Simulation summary

## Ga<sub>5</sub>AlAs<sub>6</sub> in R3
PET-MAD-S 1.6 (machine-learned potential) results
incompressibility: 66 GPa

## Al<sub>3</sub>BP<sub>2</sub>As<sub>2</sub> in Pmm2
MACE-MPA-0 (machine-learned potential) results
incompressibility: 92 GPa

## TaNb<sub>2</sub>C<sub>3</sub> in P-6m2, in the unit cell of TaNb<sub>2</sub>N<sub>3</sub>
PET-OMat-S (machine-learned potential) results
incompressibility: 341 GPa

## Sn<sub>2</sub>PtS<sub>5</sub>Se in P3m1
PET-OMat-S+D3(BJ) (machine-learned potential) results
incompressibility: 41 GPa

## cubic perovskite PbHfO<sub>3</sub>, starting from the Pm-3m structure
PBE results
incompressibility: 166 GPa
observed: PbHfO3 (orthorhombic perovskite, Pbam): bulk modulus 142 GPa

## BaAlGaO3H2 in P-62c
SevenNet-0 (machine-learned potential) results
incompressibility: 77 GPa

## rock-salt ScP in Fm-3m
SevenNet-0 (machine-learned potential) results
incompressibility: 92 GPa

## PtSi in Pm-3m
PBE results
incompressibility: 182 GPa

## YLiOS in P3m1
PBE results
incompressibility: 82 GPa

## ZB InP
r²SCAN+D4 results
incompressibility: 69 GPa
observed: bulk modulus 71 GPa (cubic)

## Ti<sub>3</sub>VWC<sub>5</sub> in R3m
PET-OMat-S (machine-learned potential) results
incompressibility: 269 GPa

## HfB in Fm-3m, in the unit cell of HfC
optB88-vdW results
incompressibility: 270 GPa

## SnCd<sub>3</sub>Se<sub>2</sub>Te<sub>2</sub> in C2/m
PET-OMAD-S (machine-learned potential) results
incompressibility: 53 GPa

## Sr<sub>2</sub>ZrSnO<sub>6</sub> in P4/mmm
PBE results
incompressibility: 149 GPa

## Co<sub>2</sub>Ni<sub>3</sub>Si<sub>10</sub> in C2/m
PET-OMat-S (machine-learned potential) results
incompressibility: 149 GPa

## ZrTiGe<sub>4</sub>O<sub>12</sub> in C2
MACE-MPA-0 (machine-learned potential) results
incompressibility: 79 GPa